Simulation summary

formula & theory & remark & result \\
\hline
schiavinatoite (NbBO₄) & r²SCAN & - & self-trapping energy EST for electrons 0.18 eV; energy of the self-trapped electron level below the conduction band edge 0.59 eV \\
cubic perovskite BaSnO₃ & r²SCAN & no self-trapped carrier was found & self-trapping energy EST for electrons 0.00 eV \\